Computed values

TiVN in P3m1, No. 156, (11-20) surface, 8.7 Å film by PBEsol => surface energy per unit area 3.0 J m-2
K2PuCl6 in C2/m, No. 12, (110) surface, 5.9 Å film by LDA+U => largest local spin magnetic moment μ_spin 4.003 μB
orthorhombic bismuth ferrite, (001) surface, 5.4 Å film by LDA (remark: not the ground state) => net magnetization 0.8 μ_B/atom
SrPdZnSn2, (100) slab, about 9 Å thick (on the ordered crystal's own axes), with Ni for the outermost Pd by LDA => vacuum work function 3.5 eV
Hf2ZrTiN4 in P4/mmm, No. 123, C incorporated on the N sublattice (C_N) (next to 4 Hf and 2 Zr), 1 in 16 by PBEsol+DMFT => max. long-lived d moment (PM state) 0.204 μB, largest instantaneous d-electron local moment 1.473 μB
MgZnS2 in Pna21, No. 33 by evGW0@r2SCAN => calculated max. energy gap near EF 4.724 eV, calculated energy separation between the highest filled and lowest empty states 4.724 eV
Ga2AlSb3 in Pmm2, No. 25, neutral Al on the Ga site (Al_Ga) (site 2 of 3), 24-atom cell by r²SCAN => mean outward displacement of first-shell atoms from the defect site 0.011 Å, maximum host-atom displacement 0.013 Å
HfZr3S8, sheet by N12-SX => ionization potential (IP) 7.0 eV
KInS in Cmcm, No. 63 by PBEsol => bulk modulus 24 GPa
In3Al3N5P in Cm, No. 8, neutral Al vacancy defect (Vac_Al) (site 2 of 3), 36-atom cell, from the pure elements by PBEsol => formation energy E_f 5.0 eV
In3Ga3STe5 in Cm, No. 8 by LDA => conduction-band effective mass 0.25 mₑ
La3In2Ga in P-3m1, No. 164, (10-10) surface, 4.7 Å film by LDA => calculated electronic band gap 0.0 eV
BiNiF6 in R-3, No. 148 by r²SCAN => a-axis length 5.288 Å, c-axis lattice parameter 14.35 Å
Ti3Ni3Ge2Si in P-62m, No. 189 by HSE12s => DOS within ~0.2 eV of EF 0.365 states/eV per atom
PtNi4Cu4 in I4/mmm, No. 139, (100) surface, 7.6 Å film by PBEsol => DOS within ~0.2 eV of EF 1.175 states/eV per atom, degree of spin polarisation around EF -56.41 %, largest local spin magnetic moment μ_spin 0.635 μB
Ta2VO6 in P-31m, No. 162, (11-20) surface, 10.3 Å film by HSE06 => net magnetization 0.3 μ_B/atom